Simulation summary

At the r2SCAN+rVV10 level, Na2YO2 [P-3m1] shows a crystallographic density Dx of 3.14 g/cm3, an energy above the convex hull of competing phases of 68 meV/atom, an E_coh per atom of 4.87 eV atom⁻¹ and a density of states at the Fermi level of 0.09 per eV per atom.

According to r2SCAN+rVV10, In3Ir5S12 [Cc] has a crystallographic density Dx of 6.99 g/cm3, an energy above the convex hull of competing phases of 42 meV/atom and an E_coh per atom of 4.69 eV atom⁻¹.

At the r2SCAN level, NaNb2CO2 [P63/mmc] (spin-orbit: if heavy) shows an α²F-weighted log-average phonon energy from r2SCAN, including any correction for SOC of 21.2 meV, a clean-limit London penetration depth (r2SCAN, with any spin-orbit correction) of 54 nm, a ξ_clean (r²SCAN, incl. spin-orbit coupling correction, if any) of 80 nm, a r2SCAN pairing gap variation over the Fermi surface, with spin-orbit correction if any of 23 % and a λep⟨(ħω)²⟩ in r²SCAN, including any correction for spin–orbit coupling of 701 meV².

At the PBEsol, with HSE06's band energies level, BeP2 [#14] (carriers: electrons) shows a mobility of electrons along the most favourable axis, calculated with full matrix elements of 840 cm2/V·s, an electron weighted mobility μw (mobility × DOS mass^(3/2)) of 480 cm2/V·s, a momentum relaxation time τm of electrons of 120 fs, a magnitude of the Seebeck coefficient at an electron concentration of 10¹⁸ cm⁻³ in that model of 440 μV K⁻¹, an acoustic-phonon resistivity share ρac/ρ for electrons (nearest 5%) of 10 % and an n-type density-of-states effective mass from HSE06 bands of 1.11 m0.